DFT results

Au (Fm-3m), interstitial O, in the lowest form on its migration path; DFT-r2SCAN (remark: the same calculation in PBEsol missed its lab check); isotropic principal value of the elastic dipole (positive if it expands the crystal) 13.7 eV
Al3Sc (Pm-3m), tungsten on the scandium sublattice at an SISF on (111), fault vector 1/3[-1-12]; DFT-r2SCAN; Bader charge of W (on the site nearest the fault plane) -2.86 e; distance from W to its nearest atom (on the site nearest the fault plane) 2.751 Å; Bader charge of W (far from the fault) -2.50 e; distance from W to its nearest atom (far from the fault) 2.831 Å; relaxation volume (far from the fault) -11.2 Å³
CH3CH2OH* dissociation to CH3CH2O* + H* on F/Mo(110) with 10.7 F atoms/nm², 1.12 nm² surface supercell; r2SCAN+rVV10//rev-vdW-DF2 (remark: the same calculation in rev-vdW-DF2 missed its lab check on clean surfaces' barriers; the layer has a lower arrangement that the search missed; the barrier may be too high, as the path starts above the reactants' lowest state); activation barrier from the adsorbed reactant 0.76 eV; reverse activation barrier from the separately adsorbed products 2.00 eV; energy of the transition state less that on the clean surface, both relative to the gas 0.27 eV
gas-phase dissociative ionization e⁻ + SiMe(OMe) → Si(OMe) + CH3⁺ + 2 e⁻; CCSD(T)//ωB97X-D3(BJ) (remark: not checked against measurements); thermochemical threshold energy at 0 K 12.95 eV
wurtzite GaN (P63mc), As on N's site next to P on N's site, charge 0, atom: Ga with 2 N at 1.91 Å, 1 P at 2.20 Å and 1 As at 2.25 Å, 2.2 Å from the defect; r2SCAN ΔSCF (remark: such values missed their lab check, which had only other elements); core-level Ga 2p binding-energy shift (relative to the perfect crystal) -0.31 eV; initial-state part of the Ga 2p shift (relative to the perfect crystal) 0.16 eV; final-state (screening) part of the Ga 2p shift (relative to the perfect crystal) -0.47 eV
Hf(NH)Cl3* → HfCl3* + NH* on Hf/N-terminated HfN(100); rev-vdW-DF2 (remark: this method missed its lab check; only an estimate, as no saddle converged); activation barrier from the adsorbed reactant 2.46 eV
gaseous AlClBr2, name: dibromochloroaluminium; ωB97M-V without VV10//ωB97X-D3(BJ); dipole moment 0.18 D
HNMe2 adsorbed on Si0.5Ge0.5(100), with OH on each dimer's Si and H on its Ge, on alternate sides of the row, associative (non-dissociative) adsorption at 0.82 nm⁻²; rev-vdW-DF2//r2SCAN+rVV10 (remark: not checked against measurements; one random arrangement of the alloy); adsorption energy (negative if bound) -0.81 eV
H2NaPd3 (Cmmm), DFT-r2SCAN optimised structure, c_0 < a_0 < b_0; DFT-HSE06; mean Fermi velocity 7.92 ×10⁵ m/s
Ni(CH3CH(CH3)NC(CH2)NCH(CH3)CH3)* dissociating to Ni* + CH3CH(CH3)NC(CH2)NCH(CH3)CH3* on NiSi(111) terminated by both Ni and Si; r2SCAN+rVV10//rev-vdW-DF2 (remark: this method puts whole depositions too far uphill); reaction energy (each species adsorbed separately) -0.09 eV
bare Si(100) in the p(2×2) buckled-dimer reconstruction, surface Si atom (bonded to 3 Si, and to Si of the adsorbate; 0.3 Å below the adsorbate-free surface's top heavy atom) beside reacted SiCl4 (split into Cl3Si (on Si) and Cl (on Si)), coverage 0.85 × 10¹⁴ cm⁻²; PBEsol ΔSCF on r2SCAN+rVV10 geometries (remark: its lab check passed, but had no case like this; other products may be lower); core-level Si 2p3/2 binding energy (from the vacuum level of the adsorbate-free surface, calibrated to one measured line) 104.55 eV; core-level Si 2p3/2 binding-energy shift (relative to the substrate's own line) 0.21 eV
bare Cu(111) surface, Cl atom (in Cl3Si; bonded to Si; one of 2 alike) of reacted SiCl4 (split into Cl3Si (on Cu) and Cl (on Cu)), coverage 1.14 × 10¹⁴ cm⁻²; r2SCAN ΔSCF on r2SCAN+rVV10 geometries (remark: not checked against measurements; other products may be lower); core-level Cl 2p3/2 binding-energy shift (relative to Cl bonded to Si in gaseous SiCl4, after adding the adsorbate-free surface's work function) -2.86 eV; initial-state part of the Cl 2p3/2 shift (relative to Cl bonded to Si in gaseous SiCl4, after adding the adsorbate-free surface's work function) -0.53 eV; final-state (screening) part of the Cl 2p3/2 shift (relative to Cl bonded to Si in gaseous SiCl4, after adding the adsorbate-free surface's work function) -2.33 eV
a-SiO2 with an OH site density of 4.1 sites/nm², reaction O-H* + EtI → O-C2H5* + HI (EtI = iodoethane), in-plane cell area 1.45 nm², pressure of the gas 10 Pa; transition-state theory on rev-vdW-DF2//r2SCAN+rVV10 (remark: this method missed its lab check on sticking probabilities; one patch of a glass that a learned potential made; the slab has a lower form); log10 of the net rate per site in s⁻¹, ignoring competing reactions (150 °C) -14.3; log10 of the net rate per site in s⁻¹, ignoring competing reactions (250 °C) -11.5; log10 of the net rate per site in s⁻¹, ignoring competing reactions (350 °C) -9.5; log10 of the net rate per site in s⁻¹, ignoring competing reactions (450 °C) -8.1
coherent epitaxial Mo film on Ta(100), film thickness 1 ML; r2SCAN+rVV10; work function 3.72 eV; shortest distance from the first layer to substrate Ta 2.67 Å; Bader charge per atom of the first layer -0.50 e; magnitude of the top layer's Hirshfeld spin moment per atom 0.86 μB; top layer's d-band centre relative to the Fermi level 0.24 eV
single Xe atom on freestanding graphene with one N-substituted nanopore (six-carbon ring removed, all 6 rim C atoms replaced); RPBE-D3(0) on r2SCAN+rVV10 geometries (remark: r2SCAN+rVV10 missed its lab check on the few such cases measured; partly strain, at r2SCAN+rVV10's lattice constant); energy relative to the free gas (at the transition state for passing through) 2.45 eV; barrier to pass through the sheet from its physisorption well 2.65 eV
low-density amorphous InGaZnO4 (5.24 g/cm³), O atom (bonded to 1 In and 2 Ga; 2.66 Å from the defect) at interstitial H (charge -1; as H on metal; nearest metals Ga at 1.6 Å, In at 2.0 Å, Ga at 2.9 Å, Ga at 3.1 Å and Ga at 3.1 Å); HSE06 on r2SCAN geometries (remark: such values missed their lab check; a learned potential made the glass; usually not the lowest form at this charge); quadrupole coupling C_Q of ¹⁷O 5.61 MHz
third transition state in the aqueous oxidation of the Ge-Si bond of Ge(SiH3)(OH)2-SiH3 (a cluster model of SiGe) by H2O2 with H3O⁺, 3 further explicit waters, etchant at 1 mol/L, its parts already together, multistep oxidation; at this point: Ge-O forms, O-O breaks and 2 H transfers; ωB97M-V/SMD//B3LYP-D4; Ge-Si Wiberg bond order (bond to the leaving group) 0.11; intrinsic atomic orbital charge on the central Ge 0.53 e; intrinsic atomic orbital charge on the leaving Si 0.96 e; Ge-O Wiberg bond order (forming bond) 0.38
gas-phase dissociative electron attachment e⁻ + Si(SiMe3)F2 → Si(SiMe3)F + F⁻; B2GP-PLYP-D3(BJ)//ωB97X-D3(BJ) (remark: not checked against measurements); thermochemical threshold energy at 0 K 2.26 eV
a-HfO2/a-Al2O3 stack, Al atom (bonded to 3 O at 1.81 to 1.86 Å and 1 Hf at 2.99 Å; 1.6 Å from the defect's centre; 0.2 Å into the amorphous HfO2 from the interface) at an O vacancy (charge -1; spin moment 1 μB; 1.7 Å into the amorphous HfO2 from the interface) in a stack; r2SCAN ΔSCF on HSE06 geometries (remark: atoms' shifts narrowly missed their lab check; one small model of the interface; the mean of any spin-split line; includes a wider rearrangement of the stack; the frozen core made Al's shifts 12% off in test molecules); core-level Al 2p binding-energy shift (relative to the same atom without the defect) -1.87 eV
cuprite (Cu2O), Co substituting for Cu; DFT-HSE06 (remark: this method missed its lab check on levels); zero phonon line (electron capture at charge +1) 1.39 eV; relaxation energy (electron capture at charge +1) 0.08 eV; emission peak if radiative (electron capture at charge +1) 1.31 eV; emission width at 300 K (electron capture at charge +1) 0.15 eV
interstitial C near the interface of SiO2 with the polar 4H-SiC faces, (0001) and (000-1), 4.2 Å into the 4H-SiC from interface 1, the Si face, (0001), of 4H-SiC against SiO2, bonded to 1 C + 2 Si at charge +2, bonded to 1 C + 3 Si at charge -2, Fermi level at the VBM of 4H-SiC, against graphite; DFT-r2SCAN (remark: one site in one model; not checked against measurements); formation energy (charge +2) 4.34 eV
acac adsorbed on Ru/Si-terminated CsCl-type RuSi(110), acac: acetylacetonate; rev-vdW-DF2; shortest bond from adsorbate O to surface Ru 2.18 Å; shortest bond from adsorbate C to surface Ru 2.24 Å; shortest bond from adsorbate O to surface Si 1.74 Å; longest C-C bond length within the adsorbate 1.51 Å; longest C-O bond length within the adsorbate 1.38 Å
SiO2/Si(111), Si atom (bonded to 3 O at 1.62 to 1.64 Å and 1 Si at 2.45 Å; 1.3 Å from the defect's centre; 6.1 Å into the amorphous SiO2 from the interface) at an O vacancy (charge 0; 5.6 Å into the amorphous SiO2 from the interface) in a stack; r2SCAN ΔSCF on HSE06 geometries (remark: atoms' shifts narrowly missed their lab check; one small model of the interface; the frozen core made Si's shifts 12% too large in test molecules; includes this model's interface dipole); core-level Si 2p binding-energy shift (relative to the mean line inside the Si without the defect) 3.05 eV
Y/Ta co-substituted anatase TiO2 with 1 Y and 1 Ta on the Ti sublattice per 16 f.u., most favorable arrangement found, no external stress; r2SCAN+rVV10 (remark: this method missed its lab check; the rutile cell can't hold a distortion that may lower it; these methods wrongly put other TiO2 phases below rutile); energy relative to the rutile phase 9.7 meV per formula unit